## Cu6Al [R-3m], (11-20) surface, 5.2 Å film
r2SCAN+D3(BJ)-ATM results
remark: doubtful
work function: 4.30 eV

## ScAg₈ [#139], (110) facet, 12.2 Å film
DFT-HSE06 results
density of states within about 0.2 eV of the Fermi level: 0.364 states/eV per atom

## CdSbP [#5], (100) facet, 4.4 Å film
DFT-HSE06 results
calculated band gap: 1.59 eV

## PbBiO₂Cl [#11], Ge_Bi center, 1 in 8
DFT-PBEsol results
remark: doubtful: it relaxed to a cell whose proportions differ from the given one's by over 8%
substitution energy: 0.77 eV

## AgBC₄N₄ [#215]
DFT-PBEsol results
onset of strong absorption (10 per μm): 4.181 eV
reflectance at 589 nm: 8.017 %
refractive index at 589 nm: 1.790
extinction coefficient at 589 nm: 0.000
refractive index at 193 nm: 2.067
extinction coefficient at 193 nm: 0.126

## TaNb₄VC₃ [#156], neutral Taᵢ center, 36-atom cell, from the pure elements
DFT-HSE06 results
remark: doubtful: it includes the strain energy of another functional's geometry
formation energy: 7.49 eV

## Sr₅Si₄ [#12], (010) facet, 7.2 Å film
DFT (LDA) results
remark: doubtful: it includes the strain energy of another functional's geometry
surface energy: 1.09 J/m2

## pyrite-type RhO₂, (110) facet, 3.4 Å film
DFT-PBEsol results
work function: 5.41 eV

## NbCo [#62], (010) facet, 4.0 Å film
DFT-PBEsol results
work function: 4.54 eV

## ordered InP₀.₆₂₅Sb₀.₃₇₅ [#6]
DFT-r2SCAN results
lattice constant a: 8.724 Å
lattice constant b: 4.343 Å
lattice constant c: 12.30 Å

## ordered LiCl₀.₇₅Br₀.₂₅ [#221], Ag_Li center (next to 6 Cl), 1 in 16
SevenNet-l3i5 (machine-learned potential) results
substitution energy: 2.86 eV

## ZnGa4As4S [R3m]
DFT-PBEsol results
hole mass (harmonic mean over directions): 0.105 m_e
shear modulus (Hill average): 41.41 GPa
Young's modulus (Hill average): 103.8 GPa
elastic constant C11: 133.6 GPa
elastic constant C12: 42.25 GPa

## PdCuP₂O₇ [#5], neutral V_O center (site 1 of 4), 33-atom cell, from the pure elements
BEEF-vdW results
remark: not the ground state; doubtful: it includes the strain energy of another functional's geometry
formation energy: 3.52 eV

## Rh₂Zn [#139], (001) facet, 10.9 Å film
r2SCAN+rVV10 results
remark: doubtful: it includes the strain energy of another functional's geometry
surface energy: 3.13 J/m2

## Ti₃InN₂ [#194], neutral V_Ti center (3-fold site), 48-atom cell
DFT-r2SCAN results
density of states within about 0.4 eV of the Fermi level: 0.474 states/eV per atom

## YbBO3 [R-3c], neutral B vacancy, 40-atom cell
r2SCAN+SOC results
remark: 4f levels left out; 4f moments left out
calculated widest gap near the Fermi level: 4.258 eV
calculated gap between filled and empty levels: 0.645 eV